crystal & system & functional & remark & energy of the segregated solute minus that of the solute on a substitutional site in bulk IrAl [eV] \\
\hline
IrAl (CsCl prototype), Σ3 (111)[1-10] symmetric tilt grain boundary, W on Ir site & substituting on the most compressed Ir site, one solute atom per 0.62 nm² & r²SCAN & not checked against measurements & 0.47 \\